We ran HSE06 ΔSCF on r2SCAN+rVV10 geometries on a surface Al atom (bonded to H and 3 O; 0.5 Å above the adsorbate-free surface's top heavy atom) beside reacted SiH3(NiPr2) (split into C6H16NSi (on Al and O) and H (on Al)) on bare α-Al2O3(0001) (coverage 0.73 per nm²) (remark: its lab check passed, but had no case like this; its calibration, in a metal, may not carry over; other products may be lower) and found that its Al 2p3/2 core-electron binding energy (CEBE) from the adsorbate-free substrate's vacuum level on a scale anchored to one measured line is 77.37 eV.